DFT results

monoclinic HfO2 (P21/c), C on O's site, charge +1, spin 1/2, on the O site with 3 Hf at a mean 2.08 Å, about C1 symmetry, nucleus: O with 3 Hf at 2.04 to 2.10 Å, 2.76 Å from the atom with the most spin
functional: DD-PBE0 on HSE06 geometries
remark: the sign means little, as η is near 1
quadrupole coupling eQVzz/h of ¹⁷O: -0.84 MHz

α-quartz SiO2 (P3221), Ge on Si's site next to interstitial O, charge +1, spin 1/2, about C1 symmetry, nucleus: O with 1 O at 1.31 Å and 1 Ge at 1.93 Å, part of the defect and with the most spin
functional: PBEsol on HSE06 geometries
remark: the sign means little, as η is near 1
quadrupole coupling eQVzz/h of ¹⁷O: -13.3 MHz